DFT results

TiPdAu6 (C2/m, monoclinic), Zn-on-Pd substitution (Zn_Pd), 1/4 substitution
functional: DFT (r2SCAN)
DOS within ~0.4 eV of EF: 0.525 states/eV per atom

Zn3GeSb4 (I-42m), neutral C interstitial, 32-atom cell, from the pure elements
functional: DFT (r2SCAN)
formation energy E_f: 2.9 eV